DFT results

Calculations on PdGaGeIrTe2 [P21/c] with HSE06 yield a computed band gap of 0.62 eV. Calculations on a S substitutional on Cl (SCl) in ordered TlBr0.25Cl0.75 [Im-3m, #229] with r²SCAN+rVV10, against HSE06's band edges yield a dopant acceptor level above the valence-band top of 0.84 eV and a defect's deepest level, from the nearer band edge of 0.84 eV. Calculations on PbCu16Al16Te15S16 [P1, #1] with B3LYP yield a net magnetic moment of 0.00 μB per atom. Calculations on Zn2Sn3Ta2O13 [P2_1/c, #14] with DD-r²SCANH with r²SCAN's spin-orbit coupling yield a computed band gap of 4.01 eV. Calculations on RbCu(SH)2 [C2, #5] with HSE06 yield a computed least direct gap of 4.14 eV. Calculations on K2PdAu2 [Cmce] with optB86b-vdW yield a volume of 26.0 Å³ per atom. With r2SCAN, we obtain for interstitial C in Pd30Zn4As [Amm2] a binding energy of one added C atom of 0.05 eV, a volume that one added C atom takes up of 6.7 Å³ and a change of the cell's net moment with one C atom added of -3.28 μB. Calculations on ZrTaPd6 [P6_3/mmc, #194] with r2SCAN yield a net magnetic moment of 0.00 μB per atom. With r2SCAN, we obtain for MgZn2Be2Te5 [I-4m2, #119] a formation energy of -0.59 eV per atom. With a search for surface states (r²SCAN), we obtain for InAl2As3 [Cmc21] (remark: may differ on a face or cut of like energy) a computed semilocal surface band gap of 1.70 eV. With r2SCAN, we obtain for orthorhombic perovskite SrRhO3 a largest atomic moment of 0.50 μB, a magnetisation of 0.19 T, a size of the spin polarisation at Fermi level of 100 % and a lead of parallel spins over the best other order of 27 meV per magnetic atom. With r2SCAN, we obtain for a Mg2Cu(013) slab [Fddd, #70] a work function of 3.86 eV. With r2SCAN, we obtain for a Mg8PtCd7Sn16P32(100) slab [P-4, #81] a surface energy of 0.77 J/m². With PBEsol, we obtain for a Zr3Ta2Zn3C(10-12) slab [P6_3/mcm, #193] a surface energy of 2.20 J/m². With r²SCAN+rVV10, we obtain for the (01-16) surface of CuMg3AlTe5 [P3m1] (remark: may be polar) a surface energy of 0.51 J/m². With r2SCAN, we obtain for Mo3GaSi5 [I4mm, #107] a net magnetic moment of 0.00 μB per atom.